## GeSiO4 (Pmn2_1), neutral antisite Si on the Ge sublattice, pure-element reservoirs, 48-atom supercell
optB88-vdW results
remark: doubtful: it includes the strain energy of another functional's geometry
defect formation energy: -3.8 eV

## Cd4CsAs3 (R-3m), neutral missing As atom (4-fold site), pure-element reservoirs, 32-atom supercell
DFT-PBEsol results
defect formation energy: 1.3 eV

## MgIr2O4 (Fd-3m), neutral Mg vacancy, 28-atom cell, from the pure elements
DFT-PBEsol results
defect formation energy: 3.2 eV

## ZrTiN2 (P4/mmm), neutral N vacancy (next to 4 Ti and 2 Zr), under +1.5% of biaxial strain in the (001) plane, 32-atom cell, from the pure elements
SevenNet-0 (machine-learned potential) results
defect formation energy: 2.5 eV

## γ-ZrH (P42/mmc), neutral Zr vacancy, 32-atom cell, Zr-rich
DFT (r2SCAN) results
defect formation energy: 2.9 eV

## SnGeO4 (Cmmm), neutral interstitial O, pure-element reservoirs, 24-atom supercell
MACE-MPA-0 (machine-learned potential) results
defect formation energy: 2.1 eV

## Al3InNAs3 (Cm), neutral missing Al atom (site 1 of 2), pure-element reservoirs, 32-atom supercell
PET-OMat-S (machine-learned potential) results
defect formation energy: 3.6 eV

## NbAlBa3O7 (I4mm), neutral interstitial Ba, pure-element reservoirs, 24-atom supercell
SevenNet-0 (machine-learned potential) results
defect formation energy: 3.6 eV